Simulation summary

* In3AlN3As in Pm, carbon-on-arsenic substitution, sublattice concentration 1/4: hybrid DFT (HSE06) (remark: doubtful: the cells may differ in a second way, such as a distortion that only some of them made, so their differences needn't come from the stated change) DOS within ~0.4 eV of EF 0.065 states/eV per atom
* PtAg5(10-10) slab in P-62m, 4.3-Å-thick slab: r²SCAN+SOC (remark: doubtful: it includes the strain energy of another functional's geometry) surface energy σ 1.09 J/m²
* gupeiite (triiron silicide): mBEEF (remark: doubtful: the cells may be in different spin or electronic states, so their differences needn't come from the stated change) max. atomic spin moment ms 2.633 μB; vs measured: ordered moment 2.3 μB (D03, for Fe, B site, approximate, neutron diffraction)
* Sc5GaN6 in Pmmm: DFT (r2SCAN) lattice parameter a 3.151 angstrom, lattice constant b 4.486 angstrom, lattice constant c 9.406 angstrom